First-principles data

Task: estimate the r2SCAN on HSE06 geometries result for Mg at the B position (Mg_B) in h-boron nitride (at the measured lattice, charge 0, spin 1/2, about C1 symmetry, nucleus: B with 3 N at 1.39 to 1.47 Å, 3.02 Å from the atom with the most spin) (remark: in a test radical the isotropic part was over 25% off the all-electron value).
Answer: a_iso(¹¹B) -8.04 MHz and ¹¹B anisotropic hyperfine constant b (A∥ = a + 2b) 1.25 MHz